Simulation summary

## NiTi$_{3}$Hf$_{3}$Sb$_{2}$ (space group P$\bar{6}$2m, no. 189)
r2SCAN meta-GGA results
Ti–Ni nearest-neighbor distance: 2.50 Å
Hf–Ni nearest-neighbor distance: 2.86 Å
Ti–Sb nearest-neighbor distance: 2.90 Å

## Ru$_{4}$Nb$_{3}$Mg (space group I4/mmm, no. 139)
r2SCAN meta-GGA results
real part of the dielectric function at 633 nm: 20
optical dielectric constant (imaginary part, 633 nm): 35

## Pd$_{5}$MnSb (space group P4/mmm, no. 123)
r2SCAN meta-GGA results
CIELAB lightness L*: 82
CIELAB red-green coordinate a*: 1
b* value: 3
CIE 1976 a,b chroma: 3

## AlAsSe$_{4}$ (space group C2/c, no. 15)
r²SCAN+rVV10 results
Pugh ratio (K/G): 2.13
longitudinal wave speed c$_{L}$: 2.38 km/s
transverse acoustic velocity: 1.28 km/s
Debye velocity: 1.43 km/s
Debye characteristic temperature: 138 K
κ$_{min}$: 0.29 W/(m·K)

## In$_{5}$CoMg (space group P4/mmm, no. 123)
r2SCAN meta-GGA results
G-modulus: 14.7 GPa
E: 40.6 GPa
negative ratio of transverse to axial strain: 0.38
density: 7.13 g/cm^3
incompressibility K: 56.0 GPa
universal anisotropy index A^U: 1.3

## SrSb$_{2}$ (space group Cmm2, no. 35)
r²SCAN+rVV10 results
Sr 4d PDOS at E$_{F}$ (states/eV/Sr atom): 0.16
Sb 5s PDOS at E$_{F}$ (states/eV/Sb atom): 0.013
Sb 5p PDOS at E$_{F}$ (states/eV/Sb atom): 0.21

## InIrCa$_{4}$ (space group C2/c, no. 15)
r2SCAN meta-GGA results
volume-normalized absorption cross section of a small nanosphere in water (400–700 nm): 31 μm²/μm³
volume-normalized absorption cross section of a small nanosphere in water (700–1350 nm): 6.3 μm²/μm³

## TaVSi (space group P-62m)
r2SCAN meta-GGA results
⟨ε$_{2}$^inter⟩ (800–2500 nm): 32

## AgIn5Se4S4 (space group P-42m)
r²SCAN+SOC results
valence-band spin-splitting energy: 0.00 meV
spin splitting of the conduction band: 0.00 meV

## AuCs$_{4}$IBr$_{2}$ (space group P2/m, no. 10)
r²SCAN+SOC results
r²SCAN energy gap with spin-orbit interaction: 3.65 eV

## PtCo$_{2}$MnN (space group P4/mmm, no. 123)
r2SCAN meta-GGA results
K$_{0}$: 210 GPa

## Bi$_{3}$La$_{6}$As$_{2}$Se (space group C2/m, no. 12)
r²SCAN+rVV10 results
total DOS at the Fermi energy calculated with SOC: 0.25 per eV per atom

## Sr3LaTa3O12 (space group R3m)
HSE06 hybrid DFT results
calculated VBM–CBM gap: 4.8 eV

## Pd$_{6}$Sr$_{2}$P$_{3}$ (space group P$\bar{6}$2m, no. 189)
r2SCAN meta-GGA results
ε$_{2}$^inter(3 eV): 12
ε$_{2}$^inter(5 eV): 4.6

## Rh$_{4}$MgSc$_{5}$ (space group P4/mmm, no. 123)
r2SCAN meta-GGA results
spectral width of the indefinite-permittivity range: 0.00 eV
⟨ε$_{2}$^inter⟩ (800–2500 nm): 41

## Al$_{2}$SiTe (space group I$\bar{4}$2d, no. 122)
r²SCAN+rVV10 results
K$_{0}$: 60 GPa

## TaVRh (space group Amm2)
r2SCAN meta-GGA results
CIELAB lightness L*: 82
CIELAB red-green coordinate a*: 0.00
b* value: 1
CIE 1976 a,b chroma: 1

## BaPtP (space group P213)
r2SCAN meta-GGA results
ω$_{p}$: 1.67 eV
root mean square (RMS) electron velocity on the Fermi surface: 2.93 ×10⁵ m/s
product of electrical resistivity ρ and carrier mean free path λ: 55.5 ×10⁻¹⁶ Ω m²

## C$_{10}$H$_{12}$ClNO$_{2}$ (space group P$\bar{1}$, no. 2)
r²SCAN+rVV10 results
elastic stiffness C24: -0.2 GPa
elastic stiffness C25: 0.7 GPa
elastic stiffness C26: 1.1 GPa
elastic stiffness C34: -3.2 GPa
elastic stiffness C35: -2.5 GPa
elastic stiffness C36: -2.6 GPa

## Fr$_{4}$ICl$_{3}$ (space group Cmmm, no. 65)
HSE06 hybrid DFT results
calculated VBM–CBM gap: 4.8 eV

## BaNiC2 (space group Amm2)
r²SCAN shifted to the HSE06 gap results
RI at 589 nm (along a): 3.43
n$_{b}$(589 nm): 4.16
index of refraction for c-polarized light (589 nm): 4.69

## Pd$_{3}$MgCa$_{2}$ (space group R$\bar{3}$m, no. 166)
r2SCAN meta-GGA results
ρλ figure of merit along the worst transport axis: 19.2 ×10⁻¹⁶ Ω m²

## Bi$_{2}$Ca$_{2}$Se$_{5}$ (space group P$\bar{3}$m1, no. 164)
r²SCAN+rVV10 results
6s orbital population per Bi atom (occupied states): 2.0
VBM-referenced center of mass of the occupied Bi 6s partial DOS: -10.36 eV
6p orbital population per Bi atom (occupied states): 2.3
4p orbital population per Se atom (occupied states): 4.9
VBM-referenced center of mass of the occupied Se 4p partial DOS: -2.27 eV

## SnPt$_{2}$Zr$_{2}$Ge (space group Pm, no. 6)
r2SCAN meta-GGA results
elastic stiffness C46: 10.6 GPa